Calculated properties

trigonal ZrNb2N3 (space group No. 164) / PBEsol / DOS near EF (about ±0.2 eV) 0.438 states/eV per atom
trigonal Dy2MnFe4Ge8 (space group No. 164) / PBE / lattice parameter along the a axis 4.051 Å / lattice constant c 16.70 Å
MgZn5O6 (space group P3m1), -1.5% biaxial strain in the (10-10) plane / PBE / calculated smallest direct gap 1.220 eV
hexagonal Y2LuScO6 (space group No. 187) / SevenNet-l3i5 (machine-learned potential) / E_form -3.54 eV/atom
monoclinic Fe4CoPtNi4 (space group No. 6), (001) plane strained biaxially by +3% / PBE / net spin moment 1.56 μB/atom
Hf2TiSe3Te3, nanosheet, in-plane strain: +0.5%, biaxial / r²SCAN / DOS near EF (about ±0.2 eV) 0.171 states/eV per atom
monoclinic Y2GeSiO7 (space group No. 12), under uniaxial strain of -3% in the [100] direction / PBEsol / calculated smallest direct gap 4.376 eV
rhombohedral ordered HgS0.6Se0.4 (space group No. 160) / PET-MAD-S 1.6 (machine-learned potential) / V/N 27.6 Å3/atom
rhombohedral SnSi6Ge7 (space group No. 146) / GFN1-xTB (tight binding) (remark: without LO-TO splitting) / ω_max(Γ) 340 cm-1
tetragonal Zn3SSe2 (space group No. 119), under uniaxial strain of -1% in the [001] direction / PBE0@PBE / calculated band gap 3.35 eV
CoNi3Si4 (space group Pmc21), +2.4% biaxial strain in the (001) plane / r²SCAN / DOS near EF (about ±0.4 eV) 0.292 states/eV per atom
hexagonal Sn (space group No. 194) / PBEsol / B0 42 GPa; vs measured: Sn (I41/amd): bulk modulus 54.2 GPa